We ran r2SCANh on Ba₂TeO₅ [C2/c, #15] and found that its net magnetic moment is 0.00 μB per atom.
We ran r²SCAN on MgZr7Ta8C16 [P-1] and found that its net magnetic moment is 0.00 μB per atom.
We ran GGA-PBEsol on scandium rhodium phosphide (Sc₂Rh₆P) [Fm3̄m, #225] and found that its net magnetic moment is 0.00 μB per atom.
When sodium mercury selenide (Na₂Hg₂Se₃) [C2/c, #15] is calculated with r²SCAN, the net magnetic moment is 0.00 μB per atom.